DFT results

1. RhCu2In (P4/mmm), +1.2% axial strain in the [001] direction: HSE06 hybrid DFT lowest ω_opt(Γ) (< 0 if imaginary) 121.4 1/cm
2. YInS2 (R-3m): WC (remark: without LO-TO splitting) top zone-centre optical mode 265 1/cm
3. MgZnTe2 (R3m), -0.75% equibiaxial strain in (0001): DD-r²SCANH computed VBM–CBM gap 2.7 eV
4. Ga2AlBP4 (R3m): r2SCAN meta-GGA average volume per atom 18 A^3/atom
5. TlPF4 (C2): SevenNet-l3i5 (machine-learned potential) lowest ω_opt(Γ) (< 0 if imaginary) 41.41 1/cm
6. Mg2LiCuV2O8 (Amm2): DFT-LDA (remark: doubtful: it includes the strain energy of another functional's geometry) mixing energy relative to MgCuVO4 and MgLiVO4 in the Cmcm structure 0.447 meV/atom
7. In2PBi (P3m1): DFT-LDA average volume per atom 30 A^3/atom
8. Au5Ge (C2/m): HISS (remark: doubtful: it relaxed to a cell whose proportions differ from the given one's by over 8%) average volume per atom 18 A^3/atom
9. IrRh2Al4 (Cmmm): PET-OMat-S (machine-learned potential) ΔHf -0.9 eV per atom
10. Zr2N (I4_1/amd): HSE12s average volume per atom 16 A^3/atom
11. BaSrCl4 (R-3m): rev-vdW-DF2 electron effective mass m* 0.38 m₀
12. MgNiP (P63/mmc): DFT (PBEsol) ΔHf -0.6 eV per atom
13. TiGeO4 (F-43m): r2SCAN meta-GGA (remark: doubtful: the cell and its end members may not have kept one structure) mixing energy relative to TiO2 and GeO2 in the Fd-3m structure -48.32 meV/atom
14. AuF2 (Cmce), +2% axial strain in the [001] direction: LDA (VWN) electronic density of states near the Fermi level (within about 0.2 eV) 0.480 states/eV per atom
15. Au2SnGeTe4 (Fmm2): r2SCAN meta-GGA (remark: doubtful: two programs disagree under PBEsol) lattice parameter c 11.57 Å
16. TaTiMo2P4 (Pmm2): DFT (PBEsol) θD from elastic constants 562.0 K